Simulation summary

SevenNet-l3i5 (machine-learned potential) run on Ba3HfTi2O9 (Cmm2), neutral O vacancy (next to 2 Hf), 30-atom cell, from the pure elements finished: formation energy E_f = 6.52 eV